amorphous SiO2 with 4.1 OH per nm², band of the bend of CH bonded to two C and Hf (mixed with the C-C stretch of CH bonded to two C and Hf; the 3rd highest in wavenumber of 6 such; 2 modes per cell) at the reacting site after the step O-H* + (O)2Hf(C5H5)(NMe2)* → (O)3Hf(C5H5)* + HNMe2 (earlier: HfCp(NMe2)3 binds at O-H and loses NMe2 as HNMe2, then the grafted group loses NMe2 as HNMe2 to another O-H), 1.5 nm² cell / rev-vdW-DF2 (remark: such values missed their lab check in r2SCAN+rVV10; one small patch, and a learned potential made the glass; the product may have lower forms) / harmonic vibrational frequency (intensity-weighted average) 1054 cm^-1